Calculated properties

Ti_1 on Ir(110) / transition-state theory on PBEsol (remark: the same calculation in r2SCAN+rVV10 missed its lab check on barriers) / Γ_hop per path in the easiest direction at 25 °C: 330000 s⁻¹ / Γ_hop per path in the easiest direction at 100 °C: 7.8e+06 s⁻¹ / Γ_hop per path in the easiest direction at 250 °C: 2.8e+08 s⁻¹ / Γ_hop per path in the easiest direction at 400 °C: 2.1e+09 s⁻¹